Task: estimate the HSE06 result for O vacancy decorated with 2 H atoms near the amorphous HfO2/amorphous In2O3 interface (1.3 Å from interface 1 on the amorphous In2O3 side) (remark: one site in one model; one charge is only metastable; the glass itself may hold the carrier; the passivant doesn't stay bonded at the defect; a nearby site is lower; a lower state of another sort isn't counted; this method missed its lab check).
Answer: (+4/+2) charge transition level above the a-In2O3 VBM 2.53 eV